* Al(N(CH3)2)Cl2 adsorbed on Al/Co-terminated CoAl(110): rev-vdW-DF2 (remark: some starts fell apart, so it may be short-lived) shortest bond from adsorbate Al to surface Co 2.37 Å, shortest bond from adsorbate Al to surface Al 2.74 Å, shortest bond from adsorbate N to surface Al 2.06 Å, shortest bond from adsorbate Cl to surface Co 2.39 Å, Al-N bond length within the adsorbate 1.95 Å, C-N bond length within the adsorbate 1.48 Å
* AlH(N(CH<sub>3</sub>)<sub>3</sub>) adsorbed on the Co (0001) facet: rev-vdW-DF2 shortest bond from adsorbate Al to surface Co 2.29 Å, shortest bond from adsorbate H to surface Co 1.59 Å, Al-N bond length within the adsorbate 2.01 Å, C-N bond length within the adsorbate 1.49 Å, Al-H bond length within the adsorbate 1.88 Å